Computed values

an O dangling bond (backed by one Hf) with Cl in place of the O near the interface of amorphous HfO2 on monolayer MoS2, 2.0 Å into the amorphous HfO2 from interface 1; HISS (remark: one site in one model; shallow levels aren't counted); most stable charge state from VBM to CBM of ML MoS₂: 0.00 e
an S vacancy with added NH near the interface of amorphous SiO2 on monolayer MoS2, 1.5 Å into the monolayer MoS2 from interface 1; HSE06+D3(BJ) (remark: one site in one model; shallow levels aren't counted); most stable charge state from VBM to CBM of ML MoS₂: 0.00 e